Calculated properties

With r2SCAN meta-GGA, we obtain for WTaNbRu3 [P4mm] a density of states within about 0.2 eV of the Fermi level of 0.775 states/eV per atom, a Drude plasma energy (mean over directions) of 4.843 eV, a Drude plasma energy (in the basal plane) of 5.406 eV, a Drude plasma energy (along c) of 3.453 eV, a resistivity times mean free path, ρλ (mean over directions) of 9.971 10⁻¹⁶ Ω m² and a resistivity times mean free path, ρλ (in the basal plane) of 8.291 10⁻¹⁶ Ω m².

Calculations on iron palladium [I41/amd, No. 141] (-0.5% (001) biaxial strain) with LAK yield a density of states within about 0.2 eV of the Fermi level of 0.841 states/eV per atom, a mean Fermi velocity of 3.166 10⁵ m/s, a spin polarisation near the Fermi level of -73.63 % and a largest spin moment on one atom of 3.296 μB. In experiments on unstrained FePd (CuAu type, P4/mmm), the ordered moment is 2.9 μB (for Fe, ordered state).

With DFT-LDA, we obtain for In4NAs2Sb [R3m, No. 160] a density of states within about 0.2 eV of the Fermi level of 0.111 states/eV per atom.

Calculations on AuCu4Sn [F-43m, No. 216] with MVS yield a density of states within about 0.2 eV of the Fermi level of 0.342 states/eV per atom.